Calculated properties

(130)-oriented CsGaTe2 surface [C2/c]
functional: r²SCAN+rVV10
surface energy: 0.21 J/m2

ZrRuTe [F-43m]
functional: HSE06, on the structure from r²SCAN+rVV10, of the electrons alone, at long wavelengths
birefringence in HSE06: 0.000
refractive index in HSE06: 3.793

Tb4Sc3Se7 [R-3m]
functional: anisotropic Eliashberg theory in r²SCAN
superconducting temperature by anisotropic Eliashberg theory in r2SCAN: 7.3 K

rhombohedral CuFeO2
functional: hybrid DFT (HSE06)
calculated least direct gap: 2.13 eV

Nb2CN [I4_1/amd]
functional: DFT (r2SCAN)
energy of formation: -0.90 eV/atom

Au2Sn [P-3m1]
functional: r²SCAN+rVV10
shear modulus: 15 GPa
Young's modulus: 44 GPa

Mg5B6O2 [R-3m]
functional: DFT (r2SCAN)
volume: 9.5 Å³/atom

CdIn2GeN4 [I-4]
functional: DD-r²SCANH with spin-orbit coupling
calculated band gap: 0.95 eV

PdCu3 [I4/mmm]
functional: DFT (r2SCAN)
bulk modulus: 169 GPa

Mg2InPSe2 [P3m1]
functional: DD-r²SCANH with spin-orbit coupling
calculated band gap: 2.60 eV

W2ReTc [Fm-3m]
functional: DFT-PBEsol
density: 18.00 g/cm³
energy above competing phases: 87 meV/atom
states at Fermi level: 0.94 per eV per atom

CsIr3Te8 [C2/m]
functional: DFT (r2SCAN)
density: 7.56 g/cm³
energy above competing phases: 47 meV/atom
cohesive energy: 3.76 eV/atom
states at Fermi level: 0.41 per eV per atom